Simulation summary

crystal & case & functional & remark & reactant-complex free energy at 25 °C, referenced to the free reactants [kJ mol⁻¹] & Gibbs free energy of the first transition state (Si-O bond formation and H transfer) relative to the separated reactants at 25 °C [kJ mol⁻¹] & G$_{rel}$ of the intermediate (adduct, 25 °C, separated reactants as reference) [kJ mol⁻¹] & Gibbs free energy of TS2 (Si–O bond cleavage) relative to the separated reactants at 25 °C [kJ mol⁻¹] & ΔG of the product complex vs. separated reactants (25 °C) [kJ mol⁻¹] \\
\hline
the aqueous cleavage of the Si-O bond of Si(OSiH3)(CH3)2-OSiH3 (a cluster model of a low-k organosilicate) by water (helped by NH3) & 3 further explicit waters, etchant at 1 mol/L, associative path & ωB97M-V/C-PCM//B3LYP-D4 & this method missed its lab check & 41.8 & 85.5 & 80.0 & 92.4 & 39.7 \\